First-principles data

Pt₄Fe₄Ga in I4/mmm was studied in DFT (PBEsol), where its softest optical mode frequency at q = 0 (negative if unstable) equals 95.20 1/cm.
TiVInC in P6₃mc was studied in DFT (PBEsol), where its softest optical mode frequency at q = 0 (negative if unstable) equals 67.51 1/cm.
Within HSE06 hybrid DFT, Pd2Au3In2 in C2/m is found to have a softest optical mode frequency at q = 0 (negative if unstable) of 54.82 1/cm.
Cd₃Lu₄Ga in P4/mmm was studied in PET-OMAD-S (machine-learned potential), where its softest optical mode frequency at q = 0 (negative if unstable) equals 45.28 1/cm.
Cd₂Zn₅Te₇ in R3m was studied in PET-OMAD-S (machine-learned potential), where its softest optical mode frequency at q = 0 (negative if unstable) equals 20.63 1/cm.
Within DFT (PBEsol), Mo₂Co₂Al in Immm is found to have a softest optical mode frequency at q = 0 (negative if unstable) of 55.94 1/cm.
Within Stillinger-Weber (force field), Cd₅HgSTe₅ in Pmm2 is found to have a softest optical mode frequency at q = 0 (negative if unstable) of 32.78 1/cm.
WPt₂Ni₂ in C2/m was studied in MACE-MPA-0 (machine-learned potential), where its softest optical mode frequency at q = 0 (negative if unstable) equals 109.8 1/cm.
CuCo₂IO₆ in R3 was studied in CHGNet 0.3.0 (machine-learned potential), where its softest optical mode frequency at q = 0 (negative if unstable) equals 80.95 1/cm.
Zr₈NiRuGa₂ in P422 was studied in MACE-MPA-0 (machine-learned potential), where its softest optical mode frequency at q = 0 (negative if unstable) equals 76.79 1/cm.
FeAlGe in I4mm was studied in SevenNet-0 (machine-learned potential), where its softest optical mode frequency at q = 0 (negative if unstable) equals 137.9 1/cm.
CoAg₂ in I4/mmm was studied in MACE-MPA-0 (machine-learned potential), where its softest optical mode frequency at q = 0 (negative if unstable) equals 83.43 1/cm.
Within DFT (PBEsol), ScB₆As₇ in R3 is found to have a softest optical mode frequency at q = 0 (negative if unstable) of 70.06 1/cm, a direction-averaged optical dielectric constant of 12.55 and an isotropically averaged refractive index n(λ → ∞) of 3.542.
Within DFT (PBEsol), A15 V₃Pb in Pm3̄n is found to have a softest optical mode frequency at q = 0 (negative if unstable) of 66.33 1/cm.
Within DFT (PBEsol), β-BBO (BaB₂O₄) (uniaxial strain ∥ [0001]: -1%) is found to have a softest optical mode frequency at q = 0 (negative if unstable) of 57.01 1/cm, a direction-averaged optical dielectric constant of 2.893, an isotropically averaged refractive index n(λ → ∞) of 1.701 and an extraordinary minus ordinary refractive index of -0.134. In the lab, unstrained BaB2O4 (R3c) shows a refractive index of 1.67 (single crystal). In the lab, unstrained BaB2O4 (β, R3c) shows a size of the birefringence of 0.11 (single crystal, approximate).
Hf₂InP in P6₃/mmc was studied in SevenNet-0 (machine-learned potential), where its softest optical mode frequency at q = 0 (negative if unstable) equals 37.07 1/cm.
Within SevenNet-l3i5 (machine-learned potential), ScBiSe₃ in P1̄ is found to have a softest optical mode frequency at q = 0 (negative if unstable) of 32.52 1/cm.
Within DFT (PBEsol), PtNi5Si6 in Pmm2 is found to have a softest optical mode frequency at q = 0 (negative if unstable) of 74.54 1/cm.
Within PET-OMAD-S+D3(BJ) (machine-learned potential), Sr2GaP2O8F2 in P21/c is found to have a softest optical mode frequency at q = 0 (negative if unstable) of 61.34 1/cm.
Within SevenNet-0 (machine-learned potential), NiZrO₃ in R3̄ is found to have a softest optical mode frequency at q = 0 (negative if unstable) of 144.9 1/cm.
Within r2SCAN+D3(BJ), Kr in P63/mmc (+2% uniaxial strain along [1-100], other dimensions held) is found to have a softest optical mode frequency at q = 0 (negative if unstable) of 23.12 1/cm.
Ce₂NOCl in P3m1 was studied in DFT (PBEsol), where its softest optical mode frequency at q = 0 (negative if unstable) equals 112.2 1/cm.
Within HSE06 hybrid DFT, Zr₂Au₂C in R3̄m is found to have a softest optical mode frequency at q = 0 (negative if unstable) of 63.94 1/cm.
Ba₂PbS₃ in P3̄m1 was studied in DFT (PBEsol), where its softest optical mode frequency at q = 0 (negative if unstable) equals 37.91 1/cm, its direction-averaged optical dielectric constant equals 6.671 and its isotropically averaged refractive index n(λ → ∞) equals 2.583.